Calculated properties

Cd2P3I (C2/c) (at 600 K) was studied in r²SCAN, where its κ_lat equals 1.1 W/(m·K), its isotopically pure lattice thermal conductivity equals 1.1 W/(m·K), its lattice thermal conductivity at a grain size of 100 nm equals 0.83 W/(m·K), its thermal diffusivity of the lattice equals 0.67 mm²/s, its ρc_v equals 1.66 MJ/(m³ K) and its heat-capacity-weighted anharmonic linewidth (% of frequency) equals 5.5.